Calculations on Zr-site Tc in baddeleyite (ZrO2) (charge 0, spin 3/2, about C1 symmetry, nucleus: Zr with 7 O at 2.05 to 2.26 Å, 3.19 Å from the atom with the most spin) with r2SCAN on HSE06 geometries (remark: not checked against measurements) yield a ⁹¹Zr quadrupole coupling constant C_Q of -19.9 MHz.